## Co diffusion along the (10-12)[1-210] symmetric tilt grain boundary in hcp Ru
RPBE results
remark: the same calculation in r2SCAN missed its lab check
relative energy of substitutional Co, referenced to the most stable Co state there: 0.00 eV
substitutional cobalt–ruthenium vacancy pair energy relative to the most stable cobalt state there: 1.42 eV
E(Co interstitial or interstitialcy) − E(most stable Co state there): 2.93 eV